Computed values

When LaPd3B (Pm-3m) is calculated with r2SCAN meta-GGA, the volumetric mass density is 9.20 g/cm^3, the energy above the convex hull of competing phases is 174 meV atom⁻¹, the atomization energy per atom is 5.04 eV atom⁻¹ and the DOS at E<sub>F</sub> is 0.79 per eV per atom.